Computed values

MnO (manganous oxide) [P42/mmc, #131] by DFT-PBEsol (remark: not the ground state) → frequency of the lowest Γ-point optical mode (negative values denote imaginary frequencies) 202.3 cm-1
Al2PAs [R3m, #160] by DFT-PBEsol → frequency of the lowest Γ-point optical mode (negative values denote imaginary frequencies) 85.77 cm-1
WRuSi [P-62m] by DFT-PBEsol → frequency of the lowest Γ-point optical mode (negative values denote imaginary frequencies) 95.99 cm-1
GeTiO3 [Pm-3m] by DFT-PBE → frequency of the lowest Γ-point optical mode (negative values denote imaginary frequencies) -235.2 cm-1, average ε∞ 9.654, long-wavelength refractive index n∞ averaged over polarisation directions 3.107, refractive index difference ne − no 0.000
GaN (gallium mononitride) [P63/mmc, #194], P63/mmc before relaxation by DFT-PBE → frequency of the lowest Γ-point optical mode (negative values denote imaginary frequencies) -353.6 cm-1
AlInSb2 [P-4m2, #115], under uniaxial strain of +1.6% in the [001] direction by DFT-PBEsol → frequency of the lowest Γ-point optical mode (negative values denote imaginary frequencies) 47.88 cm-1
Ge3Si [P63mc], -0.8% biaxial strain in the (0001) plane by MACE-MPA-0 (machine-learned potential) → frequency of the lowest Γ-point optical mode (negative values denote imaginary frequencies) 57.95 cm-1
LiCaP [P-62m] by PET-OMAD-S+D3(BJ) (machine-learned potential) → frequency of the lowest Γ-point optical mode (negative values denote imaginary frequencies) 156.7 cm-1
AuAgSe [Cmcm, #63], in the AgAuS lattice by optB88-vdW (remark: doubtful: it relaxed to a cell whose proportions differ from the given one's by over 8%) → frequency of the lowest Γ-point optical mode (negative values denote imaginary frequencies) -49.80 cm-1
KScTi2O6 [P4/mmm] by DFT-r2SCAN → frequency of the lowest Γ-point optical mode (negative values denote imaginary frequencies) -264.5 cm-1
w-BN [P63mc] by PBE+D3(BJ) → frequency of the lowest Γ-point optical mode (negative values denote imaginary frequencies) 473.3 cm-1, average ε∞ 4.607 [measured: BN (cubic, F-43m): electronic permittivity 4.5 (300 K)]
VOCl (vanadium oxymonochloride) [Pmmn, #59], biaxial ε∥ = +1.5%, (001) plane by r2SCAN+D3(BJ) → frequency of the lowest Γ-point optical mode (negative values denote imaginary frequencies) -508.7 cm-1